Formula	Space group	System	Theory	Remark	Result
P21/c monoclinic phase of ZrO2 with Ca dopants at 3.12% of cation sites and charge-neutralizing O vacancies at 1.56% of sites	-	clamped to the polar phase's (001) plane at -3% biaxial strain, in its own lowest orientation, one quasi-random Zr31CaO63 cell	r2SCAN+rVV10	-	density 5.959 g/cm³; effective polar phonon frequency 372 cm-1
neutral Br atom interacting with a second neutral Br atom in vacuum	-	lowest electronic state found, relative to the separate atoms	scalar-relativistic Hartree-Fock	not checked against measurements	interaction energy (1.3 Å apart) 46.25 eV; interaction energy (1.4 Å apart) 29.90 eV; interaction energy (1.5 Å apart) 18.88 eV; interaction energy (1.6 Å apart) 11.53 eV; interaction energy (1.8 Å apart) 3.524 eV; interaction energy (2 Å apart) 0.341 eV
the Σ3 (11 11 -1)/(115)[1-10] asymmetric tilt grain boundary in fcc Rh	-	-	PBEsol	not checked against measurements; the cut leaves faces that lie above the crystal's plain ones	work of separation 5.07 J/m²
wurtzite aluminum nitride	P63mc	Ag incorporated on the Al sublattice, charge -2, no free-carrier scattering, 1e20 defects/cm³	r2SCAN + T-matrix and Boltzmann transport	this method missed its lab check on dopants that give free carriers; the defect's scattering is probably a little low	mean phonon-defect scattering rate from the force-constant change alone (2 THz) 0.53 ns⁻¹; mean phonon-defect scattering rate from the force-constant change alone (3 THz) 3.7 ns⁻¹; mean phonon-defect scattering rate from the force-constant change alone (4 THz) 51 ns⁻¹; mean phonon-defect scattering rate from the force-constant change alone (6 THz) 100 ns⁻¹; mean phonon-defect scattering rate from the force-constant change alone (8 THz) 140 ns⁻¹; mean phonon-defect scattering rate from the force-constant change alone (12 THz) 140 ns⁻¹
palladium–thallium neutral-atom pair in isolation	-	lowest electronic state found	scalar-relativistic r2SCAN	-	energy of the next electron configuration found above the lowest (1.4 Å apart) 0.23 eV; energy of the next electron configuration found above the lowest (1.5 Å apart) 0.38 eV; energy of the next electron configuration found above the lowest (1.6 Å apart) 0.74 eV
Cu2O	Pn-3m	Zn migration by the interstitial mechanism, path: the lowest for long-range travel, charge 0	r2SCAN	a rival form or path lies close; not checked against measurements	lowest principal value of the saddle's elastic dipole less the ground state's orientation average (positive if it expands the crystal) 0.0 eV; middle principal value of the saddle's elastic dipole less the ground state's orientation average (positive if it expands the crystal) 3.2 eV; highest principal value of the saddle's elastic dipole less the ground state's orientation average (positive if it expands the crystal) 7.1 eV
amorphous In-Ga-Zn-O (In:Ga:Zn = 1:2:1)	-	O atom (bonded to 2 Ga and 1 Zn; 3.50 Å from the defect) at an O vacancy (charge +2; the missing O was bonded to 1 In and 2 Ga; nearest metals In at 1.8 Å, Ga at 2.1 Å, Ga at 2.9 Å, Zn at 3.2 Å and Ga at 3.3 Å)	HSE06 on r2SCAN geometries	such values missed their lab check; a learned potential made the glass	quadrupole coupling C_Q of ¹⁷O -2.69 MHz
Pca2_1 HfO2 (011) slab in vacuum (8 cation layers)	-	polar axis c, with 1 × (Cl⁻ added on the positive face and H⁺ added on the negative face) per 37 Å² cell	r2SCAN on r2SCAN+rVV10 geometries	not checked against measurements; rough, as the bare film leaves this phase	energy change from the bare film (per pair of charges put on the faces, taking up HCl, negative if favorable) -1.570 eV